{"compound": "GeH3BCl5AsSi", "space_group": "#11", "system": "at 1 GPa", "method": "DFT (LDA)", "average electron effective mass [m0]": 1.43}